Calculations on a surface O atom (bonded to 4 Zn; 1.7 Å below the surface's top heavy atom; one of 6 alike) of fluorinated wurtzite ZnO(0001), with 5.6 bridging F per nm² with r2SCAN+rVV10 (remark: the slab has an unscreened polarization field) yield a minimum bond distance r_min(O–Zn) of 1.94 angstrom and a d_max(O–Zn) of 2.04 angstrom.

With r2SCAN+rVV10, we obtain for a surface O atom (bonded to 2 Zn, and to Zr of the adsorbate; accepting an H bond from O; 1.7 Å below the adsorbate-free surface's top heavy atom) beside intact adsorbed ZrCl4 on amorphous InGaZnO4 with 6.9 OH per nm² (coverage 0.86 per nm²) (remark: one small patch, and a learned potential made the glass; the surface is metastable, as it has a lower form; a bond of the surface opens) a minimum bond distance r_min(O–Zn) of 1.91 angstrom, a d_max(O–Zn) of 1.96 angstrom, a substrate–adsorbate bond distance d(O–Zr) of 2.00 angstrom and a H···A contact length of the accepted hydrogen bond (D = O) of 2.08 angstrom.